DFT results

| crystal | space group | case | theory | work function [eV] |
|---|---|---|---|---|
| Ta<sub>3</sub>In | - | slab cut parallel to the (110) plane, about 7 Å thick | r2SCAN | 4.74 |
| TaCuGe | Pnma | (001) surface, 14.7 Å film | PBEsol | 4.27 |
| CoPt<sub>3</sub>Ni<sub>2</sub> (010) surface | Cmmm | 11.4 Å film | PBEsol | 5.37 |
| Au<sub>3</sub>AgZn<sub>4</sub> (11-20) surface | R-3m | 6.6 Å film | PBEsol | 4.74 |
| Sc<sub>2</sub>Pt<sub>2</sub>Ga<sub>3</sub>Al (010) surface | Cm | 4.2 Å film | optB88-vdW | 4.55 |
| Ti<sub>5</sub>Zn<sub>2</sub>Al (100) surface | I4/mmm | 9.9 Å film | r2SCAN | 3.95 |
| Ba<sub>4</sub>AgGe (001) surface | C2/c | 12.3 Å film | HSE06 | 2.25 |
| BaPd<sub>2</sub>Ga (11-20) surface | R-3m | 6.6 Å film | HSEsol+SOC | 3.18 |